DFT results

Task: estimate the LAK result for CsScSe2 in R-3m, no. 166.
Answer: calculated smallest direct gap 2.504 eV

Q: What does HSE give for HfZr2CN2 in Imm2, no. 44?
A: The formation energy is -1.62 eV per atom.

Q: What does r²SCAN give for CsRhSe2 in R-3m?
A: The formation energy is -0.82 eV per atom.

Task: estimate the r²SCAN result for CuGe2As3 in Imm2 (remark: without LO-TO splitting).
Answer: highest zone-center phonon 278 cm⁻¹